- N substituting for O near the SiO₂/Al₀.₂₅Ga₀.₇₅N interfaces on both polar faces, interface 2, Al₀.₂₅Ga₀.₇₅N (0001̄) (N face)/amorphous SiO₂, d = 5.5 Å into the SiO₂, site bonded to 2 Si atoms: HSE06 (remark: one site in one model; its depth differs with its charge) net spin moment, q = -1 0.00 Bohr magnetons, d(N–Si), shortest bond of the N atom, q = -1 1.686 angstrom, IAO charge of the N atom, charge state -1 -1.15 e
- an O vacancy with added 2 H near the interface of amorphous ZrO2 on amorphous Al2O3, 0.1 Å into the amorphous Al2O3 from interface 1: HSE06 (remark: one site in one model; the passivant doesn't stay bonded at the defect) net spin moment, q = +3 1 Bohr magnetons, Hirshfeld spin population of the most spin-polarized atom, Al, charge state +3 0.27 Bohr magnetons
- •N≡Si2Ga dangling bond with an added H, near the interface of Si₃N₄ on polar-face GaN, 1.3 Å from the Ga-face GaN (0001) interface (interface 1) into the amorphous Si₃N₄: HSE06 (remark: one site in one model) net spin moment, q = 0 0.00 Bohr magnetons
- Si dangling bond (backed by three O) with added NH2 near the interface of SiO2 on Si0.5Ge0.5(001) strained to Si, 3.2 Å from interface 2 on the amorphous SiO₂ side: HSE06 (remark: one site in one model; its depth differs with its charge) net spin moment, q = 0 0.00 Bohr magnetons
- a Si dangling bond (backed by two Si and one O) with added S near the interface of HfO2/SiO2 on Si(001), 0.6 Å into the Si from interface 1, the upper (001) face of Si against SiO2: HSE06 (remark: one site in one model; the passivant also bonds to other atoms) net spin moment, q = +1 0.00 Bohr magnetons, d(S–Si), shortest bond of the S atom, q = +1 2.184 angstrom, IAO charge of the S atom, charge state +1 -0.28 e
- V_S + 2F defect close to the a-HfO₂/1L-MoS₂ interface, located in the single layer of MoS₂, 1.5 Å off interface #1: HSE06+D3(BJ) (remark: one site in one model) net spin moment, q = 0 0.00 Bohr magnetons
- isolated Cl atom on unsupported graphene with a DV defect, at the penetration transition state: rev-vdW-DF2 on r2SCAN+rVV10 geometries (remark: bonds of the sheet break open) total spin magnetic moment 1 Bohr magnetons
- oxygen vacancy with 2 neighboring O replaced by 2 N near the interface between amorphous SiO₂ and amorphous InGaZnO₄ (model 2), 3.2 Å from interface 1 on the amorphous InGaZnO₄ side: HSE06 (remark: one site in one model; involves a charge at which two N have bonded as N2 or its anion; the defect moves or rebonds away from this site) net spin moment, q = +6 0.00 Bohr magnetons